Computed values

gaseous SiH(NEt2)2⁻, singlet, anion of: bis(diethylamido)hydridosilicon
functional: ωB97X-D3(BJ)
zero-point energy correction: 7.780 eV

F_O in a-HfO2 between platinum electrodes with (111) surfaces, 9.0 Å from the electrode's outer plane at interface 1, in the amorphous HfO2, at a site bonded to 4 Hf, 9.9×10¹³ per cm²
functional: LAK
remark: one site in one model; includes a wider rearrangement of the stack; run without spin; not checked against measurements
formation energy at the metal gate Fermi level, chemical potentials from F2 and O2 molecules: -1.09 eV

aqueous cleavage of the Ga-O bond of Ga(OH)2(H2O)-OZn(OH)(H2O)2 (a cluster model of an oxide of In, Ga, Zn or Sn, such as IGZO or ITO) by HF2⁻, 3 further explicit waters, etchant at 1 mol/L, a path on which the metal first binds the new group
functional: ωB97M-V/C-PCM//B3LYP-D4
remark: this method missed its lab check; the metal has fewer neighbors than in many solids, so may react far more easily than its film; the metal may hold too few waters; ωB97M-V's barriers on metals are below measured ones; forms with a further bridge, which can be much lower, were left out
ΔG‡ at 25 °C (maximum rise in G from the reactants or any prior on- or off-path minimum): 24.7 kJ/mol
log10 of the Eyring rate constant per bond (s⁻¹) at 25 °C and 1 M etchant: 8.5

non-crystalline SiO2 with 4.1 surface OH groups per square nanometer, Mo(CO)6 adsorbed on a full inhibitor layer of butylphosphonic acid (bound by BuPO3H2 + OH* → PC4H10O3* + H2O; 3.4 per nm²), 1.45 nm² cell
functional: r²SCAN+rVV10
remark: not checked against measurements; one patch of a glass that a learned potential made; the slab has a lower form
molecular adsorption energy (negative if bound): -0.82 eV